Computed values

Within optB88-vdW//r2SCAN+rVV10, the reaction Ru(EtCp)2 → C14H17Ru* + H* (by C-H scission; Ru(EtCp)2 = bis(ethylcyclopentadienyl)ruthenium) on pristine Co(0001) (simulation cell cross-section 0.84 nm²) (remark: not checked against measurements) is found to have a reaction energy to the adsorbed products, relative to the separated reactants of -1.28 eV.
The etch step (*Si)3SiH + F(g) → (*Si)3Si• + HF(g) (F• taking H) on Si(111) with a monolayer of H (one on each outermost Si atom) (supercell cross-section 1.15 nm²) was studied in HSE06-D3(BJ)//r2SCAN+rVV10 with a ωB97M-V cluster correction (remark: not checked against measurements), where its overall reaction energy (isolated reactants to isolated products) equals -2.40 eV, its reaction energy from separated reactants to adsorbed products equals -2.51 eV and its E_des of the gaseous product equals 0.11 eV.
the decomposition of chemisorbed or physisorbed Al(CH2CHCH2)I to surface-bound Al(CH2CHCH2) and I on Al/Ir-terminated IrAl(110) was studied in rev-vdW-DF2 (remark: this method puts whole depositions too far uphill), where its ΔE_rxn (species adsorbed separately) equals -0.04 eV.
Within optB88-vdW//rev-vdW-DF2, the reaction Ir(EtCp)(CO)2* + O* → Ir(EtCp)(CO)* + CO2* on Ir(111) (remark: this method puts whole depositions too far uphill) is found to have a ΔE_rxn (species adsorbed separately) of 0.15 eV.
Within HSE06-D3(BJ)//r2SCAN+rVV10, the reaction AlMe3 → AlMe2* + Me* (AlMe3 = trimethylaluminium) on Cu2O(100) with 5.6 bridging OH per nm² (a model of copper's native oxide) (1.43 nm² cell) (remark: not checked against measurements) is found to have a ΔEr for forming the adsorbed products from the non-interacting reactants, with the surface annealed of -0.49 eV.
Within rev-vdW-DF2, dissociation of adsorbed CH3CCH3 into CH3CCH2* and H* on Al-terminated Al3Ti(110) (remark: not checked against measurements) is found to have a ΔE_rxn (species adsorbed separately) of 0.34 eV.
the bond scission of adsorbed CF3 that gives CF2* and F* on ruthenium (0001) was studied in RPBE//rev-vdW-DF2 (remark: not checked against measurements), where its ΔE_rxn (species adsorbed separately) equals -0.40 eV.
Within r2SCAN+rVV10//rev-vdW-DF2, the reaction Rh(acac)* + O* → Rh(CH3C(O)CHC(CH2)O)* + OH* on Rh(111) (acac: acetylacetonate) (remark: this method puts whole depositions too far uphill; the slab's lower magnetic state isn't used) is found to have a ΔE_rxn (species adsorbed separately) of -0.41 eV.
The reaction O-H* + SiH3Me → O-SiH2Me* + H2 (SiH3Me = methylsilane) on amorphous Al2O3 with 7.2 OH per nm² (1.11 nm² cell) was studied in rev-vdW-DF2//r2SCAN+rVV10 (remark: not checked against measurements; one patch of a glass that a learned potential made; the slab has a lower form), where its overall reaction energy, separated reactants to separated products (annealed surface) equals -0.71 eV.
Within RPBE//rev-vdW-DF2, the bond scission of adsorbed CH3C(CH)CH2 that gives CH3C(CH)CH* and H* on molybdenum (321) (remark: not checked against measurements) is found to have a ΔE_rxn (species adsorbed separately) of -0.58 eV.
dissociation of adsorbed SiBr2 into SiBr* and Br* on Si-terminated NbSi2(10-12) was studied in r2SCAN+rVV10//rev-vdW-DF2 (remark: not checked against measurements), where its ΔE_rxn (species adsorbed separately) equals -1.10 eV.
the reaction Co(iPr-amd)2* + H* → Co(iPr-amd)* + HiPr-amd* on Si-terminated CoSi2(111) (HiPr-amd: N,N'-diisopropylacetamidine, iPr-amd: N,N'-diisopropylacetamidinate) was studied in optB88-vdW//rev-vdW-DF2 (remark: this method puts whole depositions too far uphill), where its ΔE_rxn (species adsorbed separately) equals -2.28 eV.
Within r2SCAN+rVV10, the etch step (*Ge)(*GeCl)(*Si)SiCl + H(g) → (*Ge)(*Si)SiHCl + *GeCl• (H• breaking the Si-Ge dimer bond, from the Si side) on Si0.5Ge0.5(100)-(2×1), with one Cl on each dimer atom (1.22 nm² cell) (remark: not checked against measurements; one random arrangement of the alloy) is found to have an energy change from the separated reactants to the product of -1.37 eV and an E_rxn at the lowest-energy site found, separated reactants → product of -1.52 eV.
Within rev-vdW-DF2//r2SCAN+rVV10, the reaction O-H* + SiMe3(NMe2) → O-SiMe3* + HNMe2 (SiMe3(NMe2) = (dimethylamino)trimethylsilane) on a-HfO2 (6.7 OH/nm²) (simulation cell cross-section 1.19 nm²) (remark: not checked against measurements; one patch of a glass that a learned potential made; other bonds change too) is found to have an overall reaction energy, separated reactants to separated products of -0.47 eV and a gaseous product desorption energy of 0.51 eV.
Within rev-vdW-DF2//r2SCAN+rVV10, the reaction [C5H13O2Si]* + Ru(chd)(CO)3 → [C5H13O2Si]Ru(chd)(CO)2* + CO (Ru(chd)(CO)3 = tricarbonyl(1,3-cyclohexadiene)ruthenium) at a full inhibitor layer of trimethoxy(propyl)silane (bound by Si(nPr)(OMe)3 + H* → SiC5H13O2* + CH4O; 2.8 per nm²), less one molecule per cell, on a-SiO2 (4.1 OH/nm²) (simulation cell cross-section 1.45 nm²) (remark: not checked against measurements; one patch of a glass that a learned potential made; the slab has a lower form) is found to have a reaction energy to the adsorbed products, relative to the separated reactants of 0.89 eV.
Within rev-vdW-DF2, the reaction CH3CH2CH2* → CH3CHCH2* + H* on Ni-terminated δ-Ni2Si(100) (axes b < a < c) (remark: not checked against measurements) is found to have a ΔE_rxn (species adsorbed separately) of -0.27 eV.